{"formula": "tetragonal Ni₄La₂GeSb₃", "sg": "P-4m2", "case": "Bi-on-Sb substitution (4-fold site), 1 in 12", "xc": "DFT (PBEsol)", "energy of substitution [eV]": 0.89}